Ge [Fd-3m], ordered alloy with Si on 1 of 16 Ge sites, neutral Ge15Si cell of symmetry R3m, in tension along [111], other stresses relaxed | r2SCAN meta-GGA (remark: not checked against measurements; earlier instabilities weren't tested) | ideal tensile strength σ_ideal at the first Cauchy stress maximum: 15.0 GPa | critical engineering strain εc at peak tensile stress: 17.5 % | change in ideal tensile strength relative to the pure host: 3.0 %
dissociation of adsorbed (CH₃)₂NNH₂ to adsorbed N(CH₃)₂ and NH₂ on the Ru(0001) surface with CO preadsorbed at a coverage of 9.8 nm⁻², A = 1.02 nm² | harmonic transition-state theory on RPBE//rev-vdW-DF2 (remark: the layer rearranges into a higher form than its reference, and a lower one may exist; any barrier to entering the layer is left out; may be too fast, as any rise to the separated fragments isn't counted) | log₁₀ of the reaction probability per gas-surface collision at 300 °C, without blocking by the layer: -23.5
H₂SO₅-induced Si–C bond oxidation in aqueous medium for a cluster mimicking low-k SiOC:H (Si(OSiH₃)(OH)₂-CH₃), stepwise oxidation by 1 molar preassociated etchant with 3 added explicit waters | r2SCAN-D4/SMD//B3LYP-D4 (remark: this method missed its lab check) | Gibbs free energy barrier at 25 °C (largest rise from the reactants or any preceding minimum): 94.7 kJ mol⁻¹ | log10 of the pseudo-first-order Eyring rate constant per bond in s⁻¹ at 25 °C and 1 mol/L preassociated etchant: -3.8
oxygen interstitial near the heterointerface of an amorphous Al₂O₃ film on amorphous InGa₃Zn₂O₈, located 0.8 Å inside the amorphous InGa₃Zn₂O₈ layer from interface 1, coordinated by 1 O + 1 Zn at charge +1 and by 1 Al + 1 Ga + 1 Zn at charge -2 | HSE06 hybrid DFT (remark: one site in one model; a metastable level; includes a wider rearrangement of the stack; the defect moves or rebonds away from this site; not converged with the cell's size; its depth differs with its charge; this method missed its lab check) | defect level (-1/-2) above EV of a-InGa₃Zn₂O₈: 1.45 eV | separation between the amorphous InGa₃Zn₂O₈ conduction-band edge and the -1/-2 trap level, EC − Et: 1.41 eV | defect level (-1/-2) above EV of a-Al₂O₃: 1.20 eV | separation between the amorphous Al₂O₃ conduction-band edge and the -1/-2 trap level, EC − Et: 4.24 eV
surface reaction CH₃OH_ads → CH₃_ads + OH_ads on Ir(111) with an O precoverage of 9.7 × 10¹⁴ atoms/cm², A = 1.03 nm² | harmonic transition-state theory on optB88-vdW//rev-vdW-DF2 (remark: the same calculation in rev-vdW-DF2 missed its lab check on clean surfaces' barriers; the layer rearranges into a higher form than its reference, and a lower one may exist; the barrier may be too high, as the path starts above the reactants' lowest state; the search may have missed a lower arrangement of the layer) | decadic logarithm of the forward rate coefficient in s⁻¹ at 200 °C: -10.2 | decadic logarithm of the forward rate coefficient in s⁻¹ at 300 °C: -6.1 | decadic logarithm of the forward rate coefficient in s⁻¹ at 400 °C: -3.2 | log10 of the reverse reaction rate per site in s⁻¹ at unit coverages and 300 °C: -0.7
clean Cu(111), surface Cu atom (bonded to 9 Cu, and to I of the adsorbate; level with the adsorbate-free surface's top heavy atom; one of 8 alike) beside reacted GaI3 (split into GaI (on Cu) and 2 × I (on Cu)), at a coverage of 1.14/nm² | r2SCAN ΔSCF on r2SCAN+rVV10 geometries (remark: its lab check passed, but had no case like this; other products may be lower) | Cu 2p3/2 BE (vs. EF, one-point calibration to experiment): 932.70 eV | Cu 2p3/2 BE shift from the substrate signal: -0.10 eV | initial-state part of BE(Cu 2p3/2) − BE(substrate Cu 2p3/2): -0.24 eV | Cu 2p3/2 final-state shift vs. the substrate line: 0.14 eV
α-cristobalite SiO₂(101) surface with 4.9 single silanol groups per nm², gain peak (mostly the O-H stretch of weakly hydrogen-bonded OH bonded to Hf and Si) in the infrared difference spectrum (after less before, reacting groups only, field normal to the surface, 20 cm-1 line width) of the step B-O-H* + Hf(NMe2)4 → B-O-Hf(NMe2)3* + HNMe2 (earlier: BCl3 binds at O-H and loses Cl as HCl, then H2O replaces the grafted group's Cl with OH, releasing HCl (twice)), simulation cell of 1.6 nm² | r2SCAN+rVV10 (remark: such values missed their lab check in r2SCAN+rVV10; the product may have lower forms) | harm. freq.: 3583 cm^-1
V_O–H complex near the a-ZrO₂/a-Al₂O₃ interface, distance from interface 1 into the amorphous Al₂O₃: 0.1 Å | HSE06 hybrid DFT (remark: one site in one model; the defect moves or rebonds away from this site; a lower structure may be missing; the passivant doesn't stay bonded at the defect; includes a wider rearrangement of the stack; not checked against measurements) | Eb(H) referenced to H interstitial 5.8 Å inside a-ZrO₂, bound > 0, EF = EV of a-ZrO₂: -0.80 eV | H binding energy relative to interstitial H 5.8 Å into a-ZrO₂, positive if bound, EF at midgap of a-ZrO₂: -0.80 eV